Simulation summary

Compound & System & Method & Remark & Result \\
\hline
amorphous InGaZnO$_{4}$ with 6.9 OH/nm² & MoO2Cl2 adsorbed on a full inhibitor layer of butanethiol (bound by BuSH + OH* → C4H9S* + H2O; 5.2 per nm²), surface cell area 1.16 nm² & r2SCAN+rVV10 & one patch of a glass that a learned potential made; the slab has a lower form & d(O_mol···H_inh), shortest 2.53 Å; precursor Mo height above the top non-hydrogen atom of the undisturbed layer 0.6 Å; net charge of the adsorbed molecule by Bader charge analysis -0.01 e \\
dissociative electron ionisation of an isolated SnH(OH)3 molecule giving neutral Sn(OH)3, H⁺ and 2 outgoing electrons & - & B2GP-PLYP-D3(BJ)//ωB97X-D3(BJ) & not checked against measurements & thermochemical reaction threshold ΔE(0 K) 16.54 eV \\
otherwise H-covered Si(001)-2×1, calculated in a cell of four dimers & reaction Cl* + H* → HCl(g) (recombinative desorption) at neighbouring atoms of two dimers in one row (Si-Cl and Si-H), 1.18 nm² supercell & HSE06-D3(BJ)//r2SCAN+rVV10 & not checked against measurements & reaction energy to the separated products 3.15 eV; energy of reaction to the adsorbed products (desorption not included) 3.05 eV; energy of desorption of the gaseous product 0.10 eV \\
intermediate in the gas-phase exchange of ligands between TaCl$_{5}$ and AlH(CH$_{3}$)$_{2}$ to give TaHCl$_{4}$ and Al(CH$_{3}$)$_{2}$Cl & singlet, with both the reactant and the product bonds & PW6B95-D3(BJ)//ωB97X-D3(BJ) & not checked against measurements & enthalpy minus the summed enthalpies of the isolated reactants, all at 298 K -141.1 kJ/mol \\